## rhombohedral LaAlO3 (space group R-3c), Ga migration by the interstitial mechanism, path: the lowest for long-range travel, charge +1
PBEsol results
remark: rough, as the host's stress is far from linear; a rival form or path lies close; not checked against measurements
minimum eigenvalue of ΔPij = Pij(saddle) − ⟨Pij(ground state)⟩, averaged over orientations, P being the elastic dipole tensor (positive for expansion): -2.0 eV
middle eigenvalue of ΔP = P_saddle − ⟨P_ground state⟩, with ⟨ ⟩ the average over orientations (positive for lattice expansion): -1.4 eV
largest principal value of the saddle-point elastic dipole tensor relative to the orientationally averaged ground-state dipole tensor (positive for lattice expansion): 20.8 eV

## zinc-blende InP (space group F-43m), S migration by the vacancy mechanism, path: the lowest for long-range travel, on P's site, paired with a vacancy of P, charge +2
PBEsol results
remark: the pair may not be bound; the same calculation in r2SCAN missed its lab check
minimum eigenvalue of ΔPij = Pij(saddle) − ⟨Pij(ground state)⟩, averaged over orientations, P being the elastic dipole tensor (positive for expansion): -2.1 eV
middle eigenvalue of ΔP = P_saddle − ⟨P_ground state⟩, with ⟨ ⟩ the average over orientations (positive for lattice expansion): -1.3 eV
largest principal value of the saddle-point elastic dipole tensor relative to the orientationally averaged ground-state dipole tensor (positive for lattice expansion): 12.0 eV